- bare m-HfO<sub>2</sub>(001) surface, O atom (in C6H15O3Si; bonded to C and Si, and to Hf of the surface; O-C 1.45 Å, O-Si 1.63 Å, O-surface Hf 2.68 Å) of reacted Si(OEt)4 (split into C6H15O3Si (on Hf and O) and C2H5O (on Hf)), 0.95 nm⁻² coverage: r²SCAN+rVV10 (remark: the surface is metastable, as it has a lower form; other products may be lower) height relative to the topmost heavy atom of the surface before adsorption 1.3 Å
- amorphous Si<sub>52</sub>N<sub>56</sub>H<sub>16</sub> (a model of Si-rich SiN:H at 13 at.% H concentration), reaction Si-Si + HCl → Si-Cl + H-Si of one molecule with one Si-Si bond, at one 2.43 Å bond picked for a low transition state, with the attacked Si bonded to 1 H, 2 N and 1 Si, and the leaving Si to 3 N and 1 Si at angles of 91°, 98° and 145° to the bond, in the product: r²SCAN+rVV10 (remark: the glass is a bond-switching model) partial charge of the attacked silicon from Bader analysis 2.92 e, leaving Si Bader charge 2.98 e, atoms-in-molecules (AIM) net charge of the molecule's chlorine -0.74 e, Bader charge of the transferred hydrogen -0.67 e
- W(110) with a single adatom, reaction W(CO)4* → W(CO)4(g) at the added W atom (originally bonded to 4 W), cell area 1.77 nm²: r²SCAN+rVV10 (remark: not checked against measurements; a state may be metastable) E<sub>des</sub> of the etch product 7.25 eV
- zinc-blende GaAs, silicon at the arsenic position next to silicon at the arsenic position, charge -1, spin 1/2, about C2v symmetry, nucleus: Ga with 1 Si at 2.38 Å and 3 As at 2.46 to 2.48 Å, 2.38 Å from the atom with the most spin, mean of 4 alike: r²SCAN on HSE06 geometries (remark: probably depends on the cell's size; the isotropic part lacks core polarization; in a test radical the isotropic part was over 25% off the all-electron value) isotropic hyperfine parameter a(⁶⁹Ga) -22.3 MHz, ⁶⁹Ga anisotropic hyperfine parameter b (A∥ = a + 2b) -0.77 MHz
- ordered Hf<sub>0.5</sub>Zr<sub>0.5</sub>O<sub>2</sub> (Pc), hydrogen at an interstitial site next to tantalum at the hafnium position, N↑ − N↓ equivalent to 1 μB at q = +1 and 0 μB at q = 0, higher-lying local minimum at q = +1: HISS (remark: one charge is never the lowest (negative U); a lower electronic state was found; one vibration describes it poorly; the host also self-traps holes; such values missed their lab check) 0 K emission peak width (FWHM) for capture of a VBM hole by the 0 charge state 0.59 eV
- Ir (Fm-3m), cleavage along a (111) plane doped with Rh at Ir sites, 1 Rh per 4 primitive in-plane unit cells (planar density 3.91 × 10¹⁴ cm⁻²), electrically neutral cell, cleaved between layers initially 2.22 Å apart, Rh on the relaxed fracture surface: DFT (r2SCAN) work function (of the face with Rh) 5.4 eV
- initially bare Ru(10-10), after adsorbing 1.1 N per nm², 0.92 nm² cell: rev-vdW-DF2//r²SCAN+rVV10 (remark: r2SCAN+rVV10 missed its lab check on level shifts; r2SCAN+rVV10's magnetism here may be an artefact) work function (WF) 5.16 eV, Φ(modified) − Φ(unmodified) 0.14 eV
- reaction AlH2(Cp)* → AlH(Cp)* + H* on Al-terminated Ni2Al3(10-11): rev-vdW-DF2 (remark: this method missed its lab check; an adsorbate's ring lies on the surface, and has nearly left its metal) E<sub>a</sub> from the adsorbed reactant 0.56 eV
- reaction Ni(CH2CHCH2)(Cp)* → Ni(Cp)* + CH2CHCH2* on Ni-terminated δ-Ni2Si(100) (axes b < a < c) precovered with 22.9 Ni per nm², A = 1.05 nm²: RPBE//rev-vdW-DF2 (remark: the barrier may be too high, as the path starts above the reactants' lowest state; the program warned about an electronic state; no saddle was found on the path) apparent activation energy along the proposed path, relative to the reactant in the gas phase -1.39 eV
- In-Ga-Zn oxide (amorphous, 5:1:6 metal atomic ratio), In atom (bonded to 6 O; 3.82 Å from the defect) at interstitial H (charge -1; as H on metal; nearest metals Zn at 1.6 Å, Zn at 1.9 Å, In at 2.0 Å, Zn at 2.2 Å and In at 3.4 Å): HSE06 on r²SCAN geometries (remark: such values missed their lab check, which had only other elements; a learned potential made the glass; usually not the lowest form at this charge) C_Q(¹¹⁵In) -122 MHz
- In–N bond cleavage in In(OH)<sub>2</sub>(H<sub>2</sub>O)-NHIn(OH)<sub>2</sub>(H<sub>2</sub>O) (a cluster model of InN) by H<sub>3</sub>PO<sub>4</sub> in aqueous solution, 3 extra explicit H2O, [etchant] = 1 M, incoming ligand coordinates to the metal first: ωB97M-V/SMD//B3LYP-D4 (remark: this method missed its lab check; the metal has fewer neighbors than in many solids, so may react far more easily than its film; the metal may hold too few waters; ωB97M-V's barriers on metals are below measured ones; forms with a further bridge, which can be much lower, were left out) log10(k<sub>Eyring</sub>/s⁻¹) per bond at 25 °C with 1 mol/L etchant -0.6
- amorphous GaZnO_x (Ga/Zn = 1/2), O atom (neighbours Zn at 1.93 Å (which has 2 O), Zn at 1.94 Å (4 O), Ga at 2.04 Å (4 O), Zn at 2.14 Å (4 O); 2.66 Å from the defect) at an O vacancy holding one H (charge 0; as H on metal; the missing O was bonded to 1 Ga and 3 Zn; nearest metals Ga at 2.0 Å, Zn at 2.0 Å, Zn at 2.5 Å, Zn at 2.5 Å and Zn at 2.8 Å): HSE06 on r²SCAN geometries (remark: not checked against measurements; a learned potential made the glass; this form is never the stable one in HSE06) ¹⁷O isotropic hfcc -23.1 MHz, oxygen-17 principal hyperfine parameter A of smallest magnitude -14.5 MHz, principal ¹⁷O HFCC (middle in magnitude) -14.9 MHz, largest-magnitude principal component of the oxygen-17 hyperfine interaction -40.1 MHz
- m-ZrO<sub>2</sub>, niobium at the zirconium position next to fluorine at the oxygen position, charge +1, spin 1/2, on the O site with 3 Zr at a mean 2.09 Å, about C1 symmetry, nucleus: Zr with 7 O at 2.05 to 2.26 Å, 3.4 Å from the atom with the most spin: PBEsol on HSE06 geometries (remark: not checked against measurements) quadrupole interaction constant eQV_zz/h for zirconium-91 -26.2 MHz
- reaction Mo(CH2CHCH2)Cp(CO)2(g) + 21/2 O2(g) → Mo(s) + 8 CO2(g) + 2 CO(g) + 5 H2O(g): r²SCAN+rVV10//rev-vdW-DF2 (remark: this method missed its lab check, putting depositions too far uphill) E<sub>elec</sub>(products) − E<sub>elec</sub>(reactants) -41.53 eV, Gibbs free energy change at 200 °C for gaseous reactants and products each at 1 bar -43.54 eV, Gibbs free energy change at 300 °C for gaseous reactants and products each at 1 bar -43.99 eV, Gibbs free energy change at 400 °C for gaseous reactants and products each at 1 bar -44.45 eV
- ferroelectric orthorhombic (Pca2_1) HfO<sub>2</sub>(111) sandwiched between short-circuited Cr(111) electrodes, 6 cation monolayers, bcc chromium epitaxially strained to the film, atomically sharp interfaces, single domain, P measured from cubic fluorite: LDA on r²SCAN+rVV10 geometries (remark: the same calculation in HSE06 missed its lab check; the electrode is strained by up to 5.6%; sensitive to spin) electron barrier height for polarization directed away from the interface 1.10 eV, φ<sub>Bn</sub> at the interface where P points from the film into the electrode 1.49 eV, φ<sub>Bp</sub> at the interface where P points from the electrode into the film 3.22 eV, hole barrier height for polarization directed toward the interface 2.84 eV
- the reaction Al(N(CH3)2)(C2H5)* → Al(C2H5)* + N(CH3)2* on Al-terminated D023-ZrAl3(110): RPBE//rev-vdW-DF2 (remark: this method puts whole depositions too far uphill) reaction energy at infinite separation of the adsorbed species -0.25 eV
- aqueous cleavage of the Si-O bond of Si(OH)<sub>3</sub>-OC(O)CH<sub>3</sub> (a cluster model of deposited SiO<sub>2</sub>) by HF<sub>2</sub>⁻, 3 additional explicit water molecules, 1 M etchant, associative mechanism: r²SCAN-D4/SMD//B3LYP-D4 (remark: this method missed its lab check) reactant-complex free energy at 25 °C, referenced to the free reactants -1.4 kJ/mol, ΔG at 25 °C from the separated reactants to the first transition state (Si–F bond formation with hydrogen transfer) 19.2 kJ/mol, ΔG(INT) vs. separated reactants (adduct, 25 °C) -12.0 kJ/mol, ΔG<sub>TS2</sub> (Si-O breaking + H transfer, T = 25 °C, relative to the free reactants) -5.1 kJ/mol, ΔG<sub>PC</sub> relative to isolated reactants (T = 25 °C) -35.3 kJ/mol
- near-interface N vacancy in Al<sub>2</sub>O<sub>3</sub>/Al<sub>0.25</sub>Ga<sub>0.75</sub>N(0001), Al<sub>0.25</sub>Ga<sub>0.75</sub>N side of interface 2, the N-face (000-1) of Al<sub>0.25</sub>Ga<sub>0.75</sub>N facing Al<sub>2</sub>O<sub>3</sub>, 3.5 Å in, 4 Ga neighbours: DFT (r2SCAN) (remark: one site in one model; not converged with the cell's size; the same calculation in HSE06 missed its lab check) trap energy E<sub>T</sub> − E<sub>V</sub> for the +3/+1 transition, with respect to the Al<sub>0.25</sub>Ga<sub>0.75</sub>N valence band 0.46 eV
- antiferrodistortive TiSrO<sub>3</sub>, silver at the titanium position, charge 0, spin 1/2, about C1 symmetry, nucleus: Ti with 6 O at 1.87 to 2.05 Å, 3.96 Å from the atom with the most spin, mean of 2 alike: PBEsol on HSE06 geometries (remark: not checked against measurements; this charge is never the stable one; some of the distortion may be the host's own) C<sub>Q</sub>(⁴⁷Ti) -20.0 MHz
- silicon-doped InSb (F-43m) with a dopant concentration of 9.0×10²⁰ atoms/cm³ (6.25% of the antimony replaced), periodic impurity array (q = 0), undoped r2SCAN+rVV10 latt. params., w/o SOC: HSE06 on r²SCAN geometries (remark: not checked against measurements) VBM position above E<sub>F</sub> 0.311 eV, distance of the Fermi level below the bottom of the conduction band 0.598 eV
- gas-phase ligand exchange Al(CH3CH(CH3)O)(CH3)2 + SiCl(CH3)3 → Al(CH3)2Cl + Si(CH3)3(OCH(CH3)2): PW6B95-D3(BJ)//ωB97X-D3(BJ) (remark: not checked against measurements) singlet TS enthalpy relative to isolated reactants (T = 298 K) -19.9 kJ/mol
- indium-doped ZnSe (F-43m) with a dopant concentration of 3.4×10²⁰ atoms/cm³ (1.56% of the zinc replaced), periodic dopants in the neutral charge state, lattice vectors of the r2SCAN-relaxed undoped host: DFT (r2SCAN) (remark: not checked against measurements) SOC correction to E<sub>F</sub> − E<sub>C</sub> in a rigid-band model of the pristine host at equal electron density 0.003 eV
- dissociation step *cyclo[CH(SiH<sub>2</sub>)CHCHCHCH] → *C5H5 + *SiH<sub>2</sub> on HfSi(210) (Si-terminated, axes b < c < a): optB88-vdW//rev-vdW-DF2 (remark: not checked against measurements) reaction energy at infinite separation of the adsorbed species -0.82 eV
- amorphous InZnO_x (In/Zn = 1/2), O atom (bonded to 2 In and 3 Zn; 2.96 Å from the defect) at interstitial H (charge -1; as H on metal; nearest metals Zn at 1.6 Å, Zn at 1.7 Å, In at 2.8 Å, Zn at 2.8 Å and Zn at 3.3 Å): DFT (r2SCAN) (remark: such values missed their lab check; a learned potential made the glass; usually not the lowest form at this charge) ¹⁷O quadrupolar coupling constant C_Q -3.17 MHz, quadrupolar asymmetry 0.38